Simulation summary

## monoclinic LiNa3S6U2 (C2/m, #12)
HSE results
calculated bandgap energy: 2.35 eV

## C2H2CuN3 (P-1)
r2SCAN+rVV10 shifted to the HSE06 gap results
absorption threshold for vertical transitions at α = 1 μm⁻¹: 3.78 eV
calculated offset of the absorption onset above the band gap: 0.16 eV
absorption threshold for vertical transitions at α = 10 μm⁻¹: 4.58 eV
589 nm absorption coefficient due to k-conserving transitions: 0.00 per μm
theoretical maximum power conversion efficiency of a 0.5 μm thick solar cell from direct absorption: 0.3 %